Calculated properties

compound, system, functional, remark, Sc-for-Si substitution energy vs. solid scandium and silicon [eV], segregation energy E_seg with respect to the same type of site at a depth of 4.4 Å (negative if this site is favoured) [eV]
Sc in place of one Si atom 3.1 Å below the Si-terminated C54-TiSi2(111) surface, axes a < b < c, rev-vdW-DF2, this method missed its lab check on pure metals; the clean surface is partly reconstructed, 0.54, -0.38